Computed values

Crystal, System, Theory, Remark, Result
a bilayer of WSSe (Se-W-S from the bottom) on MoSe2 in AbA CbC stacking, "sites lettered from the bottom, anions in capitals, strained to a common lattice", r2SCAN+rVV10, not checked against measurements, valence band maximum relative to the vacuum above (at Γ) -5.872 eV; share of the valence band maximum on layer 1 from the bottom 14 %; share of the valence band maximum on layer 2 from the bottom 86 %; conduction band minimum relative to the vacuum above (at 0.55 of the way from Γ to K) -4.528 eV; share of the conduction band minimum on layer 1 from the bottom 87 %; share of the conduction band minimum on layer 2 from the bottom 13 %
clean (112̄0) face of InN, "reaction Si (adatom) + In (top layer) → Si (top layer) + In (adatom) (incorporation of an adatom), cell cross-section 1.40 nm² parallel to the surface", rev-vdW-DF2//r2SCAN+rVV10, not checked against measurements; includes a rearrangement of the surface, incorporation energy (negative if favourable) -2.97 eV
single Cu adatom at a B-type step on Cu(111) with Si in every other edge site, -, transition-state theory on r2SCAN+rVV10, this method missed its lab check on barriers; the added element's arrangement is assumed, rate per path of hopping along the step's foot (25 °C) 2900 s⁻¹; rate per path of hopping along the step's foot (100 °C) 180000 s⁻¹; rate per path of hopping along the step's foot (250 °C) 2e+07 s⁻¹; rate per path of hopping along the step's foot (400 °C) 2.8e+08 s⁻¹
the gas-phase dissociative ionization e⁻ + TaPhF4 → TaPhF3 + F⁺ + 2 e⁻, -, ωB97M-V//ωB97X-D3(BJ), not checked against measurements, thermochemical threshold energy at 0 K 23.54 eV